Calculated properties

SrZn2F6 in P-31m, (11-20) surface, 10.6 Å film by optB88-vdW -> E_vac − E_VBM 8.1 eV
tetragonal ZrTiO₄ (zirconium titanate) in I4₁md, (110)-oriented surface, 4.7 Å thin film by r²SCAN+rVV10 -> E_vac − E_VBM 8.0 eV
rhombohedral InAl₂BAs₄(112̄0) in R3m, 9.8 Å thin film by HSE06 -> E_vac − E_VBM 5.2 eV
tetragonal Cs₂GeF₂Cl₄(100) in I4/mmm, 14.0 Å thin film by PBEsol -> E_vac − E_VBM 6.7 eV
rhombohedral CdInSbSe(112̄0) in R3m, 11.2 Å thin film by r2SCAN -> E_vac − E_VBM 5.2 eV
BeZnTe2 in Pna21, (010) surface, 12.4 Å film by PBEsol -> E_vac − E_VBM 5.3 eV
orthorhombic Cd₃Zn₂S₂Te₃(100) in Imm2, 8.6 Å thin film by LDA -> E_vac − E_VBM 5.3 eV
hexagonal La₂Cu₂GeSn(112̄0) in P6̄m2, 4.4 Å thin film by r2SCAN -> E_vac − E_VBM 3.6 eV
orthorhombic KInS(001) in Cmcm, 15.0 Å thin film by HISS -> E_vac − E_VBM 3.9 eV
orthorhombic MgZn₂Te₃(110) in C222₁, 5.9 Å thin film by PBEsol -> E_vac − E_VBM 5.6 eV
RbCl3 in P-1, (100) surface, 22.0 Å film by EV93 (remark: doubtful: the run may have ended in a false, metastable or unconverged electronic or spin state) -> E_vac − E_VBM 6.7 eV
Sc4SnC2Se in P-6m2, (11-20) surface, 5.1 Å film by HSE06 -> E_vac − E_VBM 3.8 eV
monoclinic SrFeO₂Cl(110) in C2/m, 10.8 Å thin film by r2SCAN (remark: not the ground state) -> E_vac − E_VBM 4.4 eV
double perovskite MgLa₂IrO₆(010), 5.6 Å thin film by HISS (remark: doubtful: this k-mesh is coarse for a metal) -> E_vac − E_VBM 5.9 eV
Cs2TlCl5 in I4mm, (100) surface, 7.7 Å film by r2SCAN -> E_vac − E_VBM 7.5 eV
TiSn3S7Se in Pm, sheet, 1 layer by TM -> E_vac − E_VBM 6.2 eV
orthorhombic CdZn₂S₃(100) in Imm2, 3.9 Å thin film by HISS -> E_vac − E_VBM 7.1 eV
monoclinic ScO₂ (scandium dioxide) in C2/m, (010)-oriented surface, 5.0 Å thin film by PBEsol -> E_vac − E_VBM 4.3 eV
orthorhombic TlI₃ (thallous triiodide) in Pnma, (001)-oriented surface, 14.4 Å thin film by WC -> E_vac − E_VBM 5.9 eV
double perovskite LiLa₂ReO₆(010), 11.3 Å thin film by PBEsol -> E_vac − E_VBM 3.9 eV
trigonal Y₂CI₂ in P3̄m1, atomically thin sheet, 2-layer stack by r²SCAN+rVV10 -> E_vac − E_VBM 5.3 eV
InAl4As4Sb in R3m, (11-20) surface, 8.3 Å film by PBEsol -> E_vac − E_VBM 5.1 eV
monoclinic Zn₆S₅Se(100) in C2, 5.7 Å thin film by r2SCAN -> E_vac − E_VBM 6.1 eV
monoclinic FrAsSe₃(100) in P2₁, 19.8 Å thin film by HSE06 -> E_vac − E_VBM 4.4 eV
tetragonal YAuO(100) in P4/nmm, 5.7 Å thin film by r2SCAN -> E_vac − E_VBM 3.7 eV
Pb2CdSeTe2 in Imm2, (100) surface, 8.7 Å film by HSE06 -> E_vac − E_VBM 5.0 eV
Li3YAs2, (10-10) film, about 11 Å thick (on the ordered crystal's own axes) by optB86b-vdW -> E_vac − E_VBM 4.0 eV
orthorhombic K₂PdF₃Br(010) in Amm2, 19.8 Å thin film by GAM -> E_vac − E_VBM 4.8 eV
NbS₂H, atomically thin sheet by r2SCAN -> E_vac − E_VBM 6.9 eV
monoclinic Na₂TlAs(010) in P2₁/m, 9.1 Å thin film by PBEsol -> E_vac − E_VBM 3.2 eV
trigonal TlNO₂ (thallous nitrite) in P3₁21, (101̄0)-oriented surface, 15.9 Å thin film by MS1 (remark: doubtful: the cells may differ in a second way, such as a distortion that only some of them made, so their differences needn't come from the stated change) -> E_vac − E_VBM 5.4 eV
orthorhombic MgSi₂O₅(001) in Cmcm, 4.8 Å thin film by PBEsol -> E_vac − E_VBM 7.1 eV